| Crystal | Symmetry | Case | Theory | Remark | Result |
|---|---|---|---|---|---|
| trigonal In$_2$Ga$_2$P$_2$SbAs | P3m1 | 2 + 2 superlattice | PET-MAD-S 1.6 (machine-learned potential) | - | volume 25.7 Å³ per atom |
| orthorhombic AuCuSn$_2$ | Pmma | - | PBEsol | - | volume 20.5 Å³ per atom |
| orthorhombic YIrMg | Imma | - | PBEsol | - | volume 19.5 Å³ per atom |
| tetragonal CuIr | P4/mmm | 3 + 3 superlattice | PBE | - | resistivity times mean free path, ρλ (along c) 11.02 10⁻¹⁶ Ω m² |
| TiSeTe | - | sheet, two layers, parallel, Se over Ti | LDA | - | density of states within about 0.2 eV of the Fermi level 0.444 states/eV per atom; binding energy of the two layers 0.209 J/m² |
| orthorhombic Ir$_4$Pd$_3$Au$_3$ | Pmmm | 1 + 1 superlattice | LDA | - | density of states within about 0.4 eV of the Fermi level 1.282 states/eV per atom |
| HfTe$_2$ | - | two-dimensional structure, two layers, parallel, Te over Hf | PBEsol | - | density of states within about 0.2 eV of the Fermi level 0.275 states/eV per atom |
| SnBiSbTe$_4$ | - | two-dimensional structure, two layers, parallel, Te over a deeper Te | rVV10 | doubtful | electron affinity 4.64 eV |